optB88-vdW run on InBiO2 (P63/mmc), -3.6% biaxial strain in the (11-20) plane (remark: doubtful) finished: total energy per atom referenced to zero strain = 30.58 meV per atom
r²SCAN run on MgSnN2 (magnesium tin nitride) (Pna2_1, orthorhombic) finished: relative permittivity ε_r (electronic contribution, averaged over directions) = 5.505, directionally averaged long-wavelength refractive index = 2.346